| crystal | case | theory | remark | result |
|---|---|---|---|---|
| amorphous HfO2 on amorphous Al2O3 | Hf atom (bonded to 1 H at 1.99 Å and 6 O at 2.09 to 2.20 Å; bonded to the added H; 1.4 Å into the amorphous HfO2 from the interface) at an O vacancy with added H (charge -1; 0.3 Å into the amorphous HfO2 from the interface) in a stack | r2SCAN ΔSCF on HSE06 geometries | atoms' shifts narrowly missed their lab check; one small model of the interface; includes a wider rearrangement of the stack; the frozen core made Hf's shifts 21% too large in test molecules | Hf 4f binding energy shift relative to the average inside the defect-free amorphous HfO₂ -0.30 eV |
| hexagonal gallium mononitride | (Ca_Ga + P_N) complex, in its lowest form at each charge | DD-r2SCAN | not checked against measurements | lowest eigenvalue of the elastic dipole tensor in charge state +1, with the Fermi level at the VBM (positive for lattice expansion) 20.6 eV; median eigenvalue of Pij for q = +1 and EF = Ev (positive = lattice expansion) 32.2 eV; P_max(q = +1, EF = E_VBM), largest eigenvalue of the elastic dipole tensor (positive = expansion) 40.2 eV |
| beta-gallium sesquioxide | (F_O + Ti_Ga) complex, charge +1, spin 1/2, on the O site with 3 Ga at a mean 1.91 Å and the Ga site with 6 O at a mean 2.00 Å, about C1 symmetry, nucleus: F with 1 Ga at 1.93 Å and 1 Ti at 2.14 Å, part of the defect, 2.14 Å from the atom with the most spin | HSE06 | in a test radical the isotropic part was over 25% off the all-electron value | ¹⁹F principal hyperfine coupling constant (smallest in magnitude) -15.8 MHz; principal fluorine-19 hyperfine coupling of intermediate magnitude -19.0 MHz; largest-magnitude ¹⁹F HFC tensor principal component 20.1 MHz; core-polarisation correction to a_iso(¹⁹F) -2.77 MHz |
| Mo(110) with no preadsorbed species | band of the antisymmetric Mo-N stretch of NH2 bonded to two Mo (2 modes per cell) at the reacting site after the step N2H4 → NH2* + NH2* (N2H4 dissociates at its N-N bond), 1.1 nm² cell | rev-vdW-DF2 | not checked against measurements; the product may have lower forms | IR intensity per cell from the dynamic dipole normal to the surface 0.0 km/mol |